DFT results

Within PBE0-D3(BJ)//ωB97X-D3(BJ), the gas-phase dissociative ionization e⁻ + AlMe(NHtBu) → Al(NHtBu) + CH3⁺ + 2 e⁻ (remark: not checked against measurements) is found to have a thermochemical reaction threshold ΔE(0 K) of 11.75 eV.